Simulation summary

Randomly distributed substitutional B on N sites in titanium nitride (TiN) (Fm3̄m) (defect-to-lattice-site ratio 2.9:100, corresponding to 6% of the nitrogen positions) was studied in PBEsol, where its root-mean-square displacement of atoms from their ideal lattice positions equals 0.02 angstrom and its peak principal strain w.r.t. the perfect crystal of equal volume, any cell, error up to 2 percentage points equals 0.1 %. Randomly distributed substitutional Ag on Cu sites in Cu (Fm3̄m) (25.0 defects per 100 lattice sites) was studied in PBEsol, where its root-mean-square displacement of atoms from their ideal lattice positions equals 0.12 angstrom and its peak principal strain w.r.t. the perfect crystal of equal volume, any cell, error up to 2 percentage points equals 2.2 %.